First-principles data

Compound & Space group & System & Functional & E_strained − E_unstrained [meV/atom] & Mean in-plane stress (negative in compression) [GPa] \\
\hline
Cu2CdSnO4 & P-3m1 & +1% (10-10) biaxial strain, out-of-plane dimension fixed & MACE-MPA-0 (machine-learned potential) & 2.388 & 2.474 \\